Relaxed structures from a DFT study of C on O's site next to Ca on Zr's site in ZrO2 (P21/c); at a 3-fold site of O

They can include metastable forms, forms that only their symmetry keeps from distorting, and reference structures, such as a clean host or a free molecule. Many lattices were held, and may come from another functional. Learned potentials proposed many of the starting structures, and made any amorphous part.

A supercell with the defect (1 C, 1 Ca, 47 O and 23 Zr atoms, charge -2), relaxed in r2SCAN:
72
Lattice="-6.0151 5.2249 5.2704 -6.0151 -5.2249 5.2704 3.43 0 10.5114" pbc="T T T"
O -3.411 0.962 3.425
Zr -1.781 -0.213 3.759
Zr -4.687 -2.85 4.171
Zr -4.683 2.398 4.192
O -2.987 -1.713 4.47
O -1.105 1.268 5.159
O -0.607 -1.277 5.338
O -5.784 -1.279 5.382
O -5.8 3.964 5.434
O -3.923 -3.547 6.098
O -3.923 1.64 6.062
Zr -2.154 -2.412 6.33
Zr -2.242 2.766 6.516
Zr -5.215 -4.956 6.823
Zr -5.112 0.159 6.802
Zr 0.085 0.206 6.782
O -3.366 -0.923 7.059
O -6.721 -3.87 7.779
O -1.489 1.257 7.782
O -6.669 1.351 7.774
O -6.244 -1.376 7.999
O -1.023 -1.38 7.988
O -6.286 3.915 7.998
C -3.565 3.254 8.432
O -9.493 0.923 8.694
O 0.794 0.9 8.732
O -4.399 -4.385 8.777
O -4.44 0.647 8.761
Zr -7.803 -0.252 9.042
Zr -2.61 -0.26 8.995
Zr 2.508 -0.213 8.951
Zr -5.473 2.38 9.279
Zr -5.554 -2.825 9.454
O -3.759 -1.823 9.685
O -9.019 -1.659 9.872
O -7.254 1.224 10.404
O -1.919 1.182 10.36
O -6.609 -1.271 10.617
O -1.458 -1.296 10.641
O -4.91 1.804 11.157
O 0.337 1.763 11.317
O -4.823 -3.401 11.391
Zr -3.049 -2.389 11.631
Ca -3.014 2.755 11.675
Zr -0.828 0.235 12.045
Zr -5.944 0.252 11.953
O 0.864 -0.896 12.339
O -4.162 -0.777 12.261
O -4.208 4.493 12.314
O -9.56 -0.969 12.535
O -7.54 1.337 13.029
O -2.4 -3.869 13.053
O -6.935 -1.29 13.187
O -2.305 1.26 13.151
O -1.905 -1.371 13.278
O -1.832 3.944 13.37
O -5.184 0.928 13.895
Zr -3.479 -0.193 14.236
Zr -8.519 -0.155 14.258
Zr -6.484 -2.805 14.66
Zr -6.385 2.388 14.689
O -4.689 -1.717 14.949
O -4.673 3.484 14.965
O -2.846 -3.946 15.67
O -7.973 1.308 15.724
O -2.847 1.27 15.687
O -7.465 -1.204 15.817
O -5.627 1.686 16.575
Zr -3.969 -2.375 16.856
Zr -3.937 2.829 16.891
Zr -6.879 0.193 17.33
O -5.144 -0.9 17.632

A supercell with the defect (1 C, 1 Ca, 47 O and 23 Zr atoms, charge -2), relaxed in HSE06:
72
Lattice="-6.0151 5.2249 5.2704 -6.0151 -5.2249 5.2704 3.43 0 10.5114" pbc="T T T"
O -3.399 0.973 3.413
Zr -1.781 -0.214 3.76
Zr -4.682 -2.853 4.171
Zr -4.678 2.394 4.194
O -2.994 -1.7 4.483
O -1.092 1.267 5.155
O -0.618 -1.277 5.347
O -5.795 -1.279 5.389
O -5.812 3.965 5.441
O -3.917 1.628 6.05
O -3.918 -3.556 6.075
Zr -2.159 -2.412 6.323
Zr -2.257 2.769 6.527
Zr -5.213 -4.949 6.821
Zr -5.108 0.157 6.802
Zr 0.085 0.215 6.789
O -3.374 -0.941 7.073
O -6.712 -3.87 7.773
O -1.484 1.265 7.782
O -6.657 1.352 7.764
O -6.257 -1.37 8.008
O -1.037 -1.377 7.998
O -6.292 3.918 8.003
C -3.57 3.271 8.424
O -4.388 -4.357 8.747
O -4.424 0.662 8.732
O -9.486 0.936 8.677
O 0.808 0.932 8.711
Zr 2.506 -0.213 8.947
Zr -7.814 -0.258 9.048
Zr -2.611 -0.264 8.993
Zr -5.473 2.37 9.267
Zr -5.551 -2.825 9.459
O -3.775 -1.794 9.71
O -9.031 -1.649 9.888
O -7.25 1.223 10.397
O -1.9 1.175 10.356
O -6.62 -1.273 10.625
O -1.469 -1.299 10.65
O -4.905 1.774 11.128
O 0.349 1.748 11.304
O -4.802 -3.431 11.363
Zr -3.05 -2.387 11.629
Ca -3.024 2.747 11.678
Zr -5.946 0.25 11.955
Zr -0.819 0.234 12.05
O -4.181 -0.804 12.289
O -4.235 4.468 12.345
O 0.856 -0.913 12.36
O -9.564 -0.965 12.541
O -2.39 -3.876 13.041
O -7.527 1.339 13.02
O -6.947 -1.283 13.194
O -2.291 1.249 13.15
O -1.92 -1.375 13.286
O -1.844 3.945 13.378
O -5.168 0.953 13.874
Zr -8.517 -0.152 14.248
Zr -3.482 -0.194 14.233
Zr -6.48 -2.804 14.67
Zr -6.377 2.389 14.69
O -4.702 -1.691 14.978
O -4.687 3.508 14.988
O -2.836 -3.942 15.664
O -7.96 1.311 15.711
O -2.836 1.275 15.679
O -7.478 -1.201 15.82
O -5.614 1.67 16.556
Zr -3.973 -2.37 16.86
Zr -3.938 2.833 16.888
Zr -6.874 0.193 17.327
O -5.158 -0.919 17.655

A supercell with the defect (1 C, 1 Ca, 47 O and 23 Zr atoms, charge -2), relaxed in PBEsol:
72
Lattice="-6.0151 5.2249 5.2704 -6.0151 -5.2249 5.2704 3.43 0 10.5114" pbc="T T T"
O -3.404 0.965 3.422
Zr -1.777 -0.22 3.76
Zr -4.689 -2.858 4.17
Zr -4.683 2.393 4.192
O -2.991 -1.71 4.474
O -1.101 1.267 5.162
O -0.61 -1.277 5.34
O -5.788 -1.276 5.382
O -5.805 3.969 5.432
O -3.92 -3.55 6.087
O -3.918 1.641 6.061
Zr -2.153 -2.405 6.327
Zr -2.236 2.77 6.509
Zr -5.219 -4.944 6.819
Zr -5.111 0.167 6.802
Zr 0.084 0.213 6.788
O -3.371 -0.929 7.063
O -6.721 -3.868 7.779
O -1.492 1.26 7.785
O -6.667 1.352 7.773
O -6.245 -1.374 8.002
O -1.028 -1.38 7.991
O -6.281 3.917 7.997
C -3.58 3.264 8.417
O -4.426 0.658 8.747
O -9.489 0.924 8.691
O 0.798 0.914 8.725
O -4.387 -4.372 8.756
Zr -7.8 -0.261 9.045
Zr -2.604 -0.266 8.996
Zr 2.507 -0.217 8.953
Zr -5.472 2.372 9.275
Zr -5.551 -2.834 9.454
O -3.767 -1.809 9.696
O -9.022 -1.659 9.875
O -7.254 1.222 10.403
O -1.915 1.179 10.364
O -6.611 -1.276 10.621
O -1.459 -1.295 10.644
O -4.904 1.793 11.148
O 0.342 1.759 11.312
O -4.808 -3.419 11.376
Zr -3.045 -2.38 11.632
Ca -3.014 2.756 11.679
Zr -0.825 0.241 12.049
Zr -5.95 0.257 11.953
O 0.861 -0.902 12.35
O -4.175 -0.79 12.275
O -4.222 4.476 12.336
O -9.571 -0.981 12.541
O -7.536 1.34 13.026
O -2.399 -3.87 13.05
O -6.939 -1.287 13.188
O -2.301 1.258 13.153
O -1.91 -1.372 13.28
O -1.834 3.944 13.372
O -5.179 0.935 13.889
Zr -3.48 -0.201 14.237
Zr -8.509 -0.157 14.252
Zr -6.494 -2.807 14.663
Zr -6.385 2.383 14.692
O -4.7 -1.705 14.96
O -4.681 3.492 14.977
O -2.847 -3.941 15.669
O -7.97 1.308 15.72
O -2.844 1.273 15.686
O -7.472 -1.203 15.819
O -5.623 1.683 16.573
Zr -3.968 -2.364 16.857
Zr -3.933 2.835 16.89
Zr -6.881 0.199 17.331
O -5.15 -0.903 17.641

A supercell with the defect (1 C, 1 Ca, 47 O and 23 Zr atoms, charge -2), relaxed in RPBE:
72
Lattice="-6.0151 5.2249 5.2704 -6.0151 -5.2249 5.2704 3.43 0 10.5114" pbc="T T T"
O -3.416 0.952 3.437
Zr -1.778 -0.216 3.76
Zr -4.69 -2.854 4.174
Zr -4.686 2.395 4.192
O -2.98 -1.724 4.456
O -1.114 1.267 5.162
O -0.595 -1.275 5.332
O -5.773 -1.277 5.38
O -5.791 3.967 5.43
O -3.929 -3.539 6.122
O -3.927 1.646 6.074
Zr -2.149 -2.409 6.332
Zr -2.232 2.766 6.514
Zr -5.221 -4.955 6.825
Zr -5.114 0.163 6.806
Zr 0.091 0.204 6.776
O -3.357 -0.908 7.045
O -6.731 -3.867 7.781
O -1.495 1.252 7.782
O -6.675 1.354 7.781
O -6.234 -1.381 7.996
O -1.008 -1.387 7.98
O -6.275 3.912 7.996
C -3.559 3.241 8.432
O -9.499 0.913 8.711
O -4.418 -4.418 8.812
O -4.446 0.634 8.791
O 0.78 0.869 8.756
Zr -7.798 -0.254 9.04
Zr -2.606 -0.264 8.996
Zr 2.51 -0.218 8.95
Zr -5.463 2.384 9.284
Zr -5.553 -2.829 9.454
O -3.742 -1.851 9.66
O -9.013 -1.665 9.861
O -7.264 1.223 10.409
O -1.935 1.184 10.363
O -6.599 -1.268 10.614
O -1.445 -1.293 10.634
O -4.925 1.834 11.184
O 0.323 1.783 11.333
O -4.84 -3.37 11.42
Zr -3.05 -2.384 11.634
Ca -3.012 2.76 11.672
Zr -0.831 0.24 12.044
Zr -5.946 0.257 11.951
O -4.143 -0.747 12.232
O 0.878 -0.877 12.315
O -4.184 4.519 12.282
O -9.561 -0.976 12.535
O -7.558 1.334 13.036
O -2.411 -3.862 13.061
O -6.924 -1.295 13.183
O -2.315 1.268 13.153
O -1.891 -1.37 13.275
O -1.82 3.94 13.363
O -5.198 0.904 13.915
Zr -3.475 -0.197 14.236
Zr -8.524 -0.163 14.266
Zr -6.491 -2.809 14.654
Zr -6.389 2.38 14.689
O -4.674 -1.741 14.92
O -4.655 3.455 14.935
O -2.857 -3.95 15.673
O -7.986 1.302 15.734
O -2.857 1.264 15.693
O -7.455 -1.207 15.816
O -5.638 1.704 16.594
Zr -3.968 -2.373 16.852
Zr -3.935 2.83 16.89
Zr -6.884 0.196 17.331
O -5.13 -0.878 17.609
